Calculated properties

trigonal Mg<sub>3</sub>P<sub>2</sub> (trimagnesium diphosphide) (P-3m1, No. 164)
functional: PBE+D3
hole mass (harmonic mean over directions): 0.312 m_e
shear modulus (Hill average): 31.39 GPa
Young's modulus (Hill average): 81.26 GPa
elastic constant C11: 122.7 GPa
elastic constant C12: 58.16 GPa

GeSi2N4 (R3m), at 4 GPa
functional: PBEsol
hole mass (harmonic mean over directions): 0.837 m_e

cubic SrPbZrTiO<sub>6</sub> (F-43m, No. 216), ε<sub>biax</sub> = +2.4% in the (001) plane
functional: PBE
remark: doubtful
hole mass (harmonic mean over directions): 1.656 m_e

tetragonal TlKMnF<sub>4</sub> (I4mm, No. 107)
functional: r2SCAN
hole mass (harmonic mean over directions): 1.237 m_e
largest spin moment on one atom: 4.607 μB

tetragonal potassium antimony hexafluoride (P4<sub>2</sub>/mcm, No. 132)
functional: WC
remark: doubtful
hole mass (harmonic mean over directions): 7.001 m_e

trigonal Li<sub>2</sub>MnF<sub>6</sub> (lithium hexafluoromanganate(IV)) (P-3m1, No. 164), ε<sub>biax</sub> = -2% in the (0001) plane
functional: PBEsol
remark: doubtful
hole mass (harmonic mean over directions): 5.574 m_e

monoclinic SnCrO<sub>5</sub> (Pm, No. 6)
functional: PBEsol
remark: doubtful
hole mass (harmonic mean over directions): 1.525 m_e

orthorhombic CdZnSi<sub>4</sub>O<sub>10</sub> (Amm2, No. 38)
functional: r2SCAN
remark: doubtful
hole mass (harmonic mean over directions): 5.287 m_e

orthorhombic SnGeS<sub>2</sub> (Cmc2<sub>1</sub>, No. 36)
functional: vdW-DF-cx
hole mass (harmonic mean over directions): 0.270 m_e

orthorhombic Ba<sub>3</sub>ZrTi<sub>2</sub>O<sub>9</sub> (Pmm2, No. 25)
functional: vdW-DF2
remark: doubtful
hole mass (harmonic mean over directions): 1.341 m_e

orthorhombic Ba<sub>3</sub>HfPb<sub>2</sub>O<sub>9</sub> (Amm2, No. 38)
functional: PBEsol
remark: doubtful: the gap is so narrow that the bands may be inverted
hole mass (harmonic mean over directions): 1.176 m_e

WMo3Se8 (P-6m2)
functional: rev-vdW-DF2
hole mass (harmonic mean over directions): 1.035 m_e

Ga2CS (R3m)
functional: r²SCAN+D3(BJ)
hole mass (harmonic mean over directions): 0.307 m_e

tetragonal HfZrO<sub>4</sub> (hafnium zirconate) (P-4m2, No. 115), ε<sub>biax</sub> = +0.8% in the (001) plane
functional: LDA
remark: doubtful
hole mass (harmonic mean over directions): 1.478 m_e

cubic MgAg<sub>6</sub>Cl<sub>8</sub> (Fm-3m, No. 225)
functional: PBEsol+D3
hole mass (harmonic mean over directions): 0.658 m_e

W3MoO12 (I4mm)
functional: PBE
remark: doubtful
hole mass (harmonic mean over directions): 1.623 m_e

ScIn2AlN4 (Cm)
functional: PBE+D2
remark: doubtful
hole mass (harmonic mean over directions): 1.232 m_e

jadeite (NaAlSi2O6) (C2/c), +0.75% biaxial strain in the (001) plane
functional: PBE
hole mass (harmonic mean over directions): 2.642 m_e
energy relative to the unstrained cell: 0.702 meV/atom
mean in-plane stress, positive in tension: 1.747 GPa

trigonal HfSnSi<sub>2</sub>O<sub>8</sub> (P3, No. 143)
functional: PBE
hole mass (harmonic mean over directions): 1.587 m_e

orthorhombic Na<sub>12</sub>Au<sub>2</sub>CuAgO<sub>8</sub> (Amm2, No. 38), under biaxial strain of -3% in the (001) plane, other dimensions fixed
functional: PBE
remark: doubtful
hole mass (harmonic mean over directions): 9.269 m_e

monoclinic Cd<sub>3</sub>HgS<sub>3</sub>Se (Pm, No. 6)
functional: GLLB-SC
hole mass (harmonic mean over directions): 0.295 m_e

orthorhombic PbV<sub>2</sub>O<sub>6</sub> (lead(II) metavanadate) (Pnma, No. 62), [001]–[010] shear strain: +1.2%
functional: PBEsol
hole mass (harmonic mean over directions): 1.675 m_e
energy relative to the unstrained cell: 0.251 meV/atom
shear stress: 0.539 GPa

tetragonal Pb<sub>5</sub>STe<sub>4</sub> (I4/mmm, No. 139)
functional: r2SCAN
hole mass (harmonic mean over directions): 0.143 m_e

CdZnGa4O8 (F-43m)
functional: PBE
remark: doubtful
hole mass (harmonic mean over directions): 1.950 m_e

rhombohedral Tl<sub>3</sub>AsS<sub>3</sub> (R3m, No. 160), at 1 gigapascals
functional: PBEsol
hole mass (harmonic mean over directions): 0.336 m_e

trigonal Ca<sub>2</sub>NF (calcium nitride fluoride) (P-3m1, No. 164)
functional: GLLB-SC
remark: doubtful
hole mass (harmonic mean over directions): 1.582 m_e

ferroelectric orthorhombic zirconium(IV) oxide, ε<sub>biax</sub> = +1% in the (001) plane
functional: PBE
hole mass (harmonic mean over directions): 1.880 m_e
energy relative to the unstrained cell: 2.725 meV/atom
mean in-plane stress, positive in tension: 3.655 GPa

tetragonal MgCdZn<sub>2</sub>Te<sub>4</sub> (P-4m2, No. 115)
functional: SCAN
hole mass (harmonic mean over directions): 0.259 m_e

monoclinic GaAlSb<sub>2</sub> (Cm, No. 8), [100]–[010] shear strain: +2.25%
functional: vdW-DF-cx
hole mass (harmonic mean over directions): 0.076 m_e

rhombohedral ScInGa<sub>2</sub>O<sub>6</sub> (R3, No. 146), ε<sub>biax</sub> = -1.5% in the (0001) plane
functional: PBE
remark: doubtful
hole mass (harmonic mean over directions): 2.109 m_e

monoclinic ZrMoO<sub>5</sub> (Pm, No. 6), under biaxial strain of +1% in the (010) plane, other dimensions fixed
functional: PBE
hole mass (harmonic mean over directions): 2.005 m_e
energy relative to the unstrained cell: 2.083 meV/atom
mean in-plane stress, positive in tension: 2.689 GPa

GeSi2 (I-4m2), +2% uniaxial strain along [001]
functional: GLLB-SC
hole mass (harmonic mean over directions): 0.178 m_e